Simulation summary

monoclinic HfO2 (P21/c), Ti on Hf's site next to interstitial H, net spin 1 μB at charge -2 and 2 μB at charge -3
functional: hybrid DFT (HSE06)
remark: the pair isn't bound at some charges; such energies were too low in their lab check
E_abs for electron photoemission to the conduction band from q = -3 (vertical): 1.20 eV

cubic Y2O3 (Ia-3), Sc on Y's site, on the Y site with 6 O neighbours at a mean 2.28 Å, net spin 0 μB at charge 0 and 1 μB at charge -1
functional: DFT (r2SCAN)
remark: such energies were too low in their lab check
E_abs for electron photoemission to the conduction band from q = -1 (vertical): 1.32 eV

silicon, complex formed by Cl at an interstitial site and a substitutional C atom, net spin 0 μB at charge +1 and 1 μB at charge 0
functional: hybrid DFT (HSE06)
remark: such energies were too low in their lab check
E_abs for electron photoemission to the conduction band from q = 0 (vertical): 0.41 eV
vertical emission energy for recombination of a valence band hole with the defect in charge state 0: 0.73 eV

4H-silicon carbide (P6₃mc), complex formed by a substitutional S impurity at the C site and a substitutional Ge impurity at the Si site, on the hexagonal site of C and the hexagonal site of Si, net spin 0 μB at charge +2 and 1 μB at charge +1
functional: HISS
remark: the pair isn't bound at some charges; such values missed their lab check
E_abs for electron photoemission to the conduction band from q = +1 (vertical): 1.46 eV
vertical emission energy for recombination of a valence band hole with the defect in charge state +1: 2.22 eV